First-principles data

Task: estimate the v2-sregTM result for Ba2PbSn2O7 in I4/mmm, no. 139 (pressurized to 10 GPa).
Answer: calculated minimum direct band gap 3.612 eV

Task: estimate the DFT (PBEsol) result for Pb3Zn2S5 in I-4m2.
Answer: calculated minimum direct band gap 0.671 eV

Task: estimate the DFT (r2SCAN) result for Al7NP6 in R3m.
Answer: calculated minimum direct band gap 1.184 eV

Task: estimate the hybrid DFT (HSE06) result for Cu2CdGeSe2Te2 in Fmm2, no. 42 (-1.6% [100] uniaxial strain) (remark: doubtful).
Answer: calculated minimum direct band gap 0.589 eV

Task: estimate the DFT (r2SCAN) result for ZnHg4S5 in P3m1, no. 156 (remark: doubtful: the gap is so narrow that the bands may be crossed or inverted).
Answer: calculated minimum direct band gap 0.066 eV

Task: estimate the hybrid DFT (HSE06) result for InSc3O6 in Cm, no. 8 (constrained to the InGa3O6 lattice).
Answer: calculated minimum direct band gap 5.594 eV

Q: What does evGW0@r²SCAN give for chalcopyrite silver thioaluminate ([110]–[001] shear strain: +3%)?
A: The calculated minimum direct band gap is 3.413 eV.
As measured, unstrained AgAlS2 (chalcopyrite, I-42d) has a band gap of 3.13 eV.

Q: What does evGW0@r²SCAN give for Pb2YSbO6 in Fm-3m, no. 225?
A: The calculated minimum direct band gap is 2.807 eV and the median of the energy distribution of optical transitions is 6.285 eV.

Q: What does rev-vdW-DF2 give for Ga7AlSe5S3 in P3m1 (+4.5% shear strain between [1-100] and [11-20])?
A: The calculated minimum direct band gap is 1.013 eV.

Q: What does TPSSh give for Rb2SbSeCl5 in I4mm, no. 107 ([110]–[001] shear strain: +3.38%)?
A: The calculated minimum direct band gap is 1.084 eV, the energy relative to the unstrained structure is 0.544 meV per atom and the tangential stress is 0.166 GPa.

Q: What does B3LYP give for C17H15NO4 in P1, no. 1 (+2% biaxial strain parallel to (001), zero out-of-plane strain)?
A: The calculated minimum direct band gap is 3.773 eV.

Task: estimate the DFT (PBEsol) result for SrAg2Se2 in C2/c, no. 15 (remark: doubtful: it relaxed to a cell whose proportions differ from the given one's by over 8%).
Answer: calculated minimum direct band gap 0.555 eV